First-principles data

| compound | space group | expt. | functional | remark | formation enthalpy [eV atom⁻¹] |
|---|---|---|---|---|---|
| TiFeIr6 intermetallic | No. 187 | - | SevenNet-0 (machine-learned potential) | not the ground state | -0.35 |
| ordered In0.4Al0.6P | No. 160 | - | DFT (r2SCAN) | - | -0.57 |
| molybdenum copper oxide (MoCuO4) | No. 65 | MoCuO4 (P-1): formation enthalpy = -226.6 kcal/mol | DFT (r2SCAN) | - | -1.54 |
| In2Ga4P3Sb3 | No. 156 | - | hybrid DFT (HSE06) | doubtful: it includes the strain energy of another functional's geometry | -0.25 |
| Hf4PtSe6Te4 | No. 156 | - | hybrid DFT (HSE06) | doubtful: it includes the strain energy of another functional's geometry | -1.15 |
| Rb2GeH5F | No. 107 | - | PET-MAD-S 1.6 (machine-learned potential) | - | -0.57 |
| Ba2ScS4 | I4/mmm | - | BLYP | doubtful: it includes the strain energy of another functional's geometry | -2.03 |
| silver gold aluminum antimonide (Ag7AuAl2Sb) | No. 8 | - | DFT (r2SCAN) | - | -0.03 |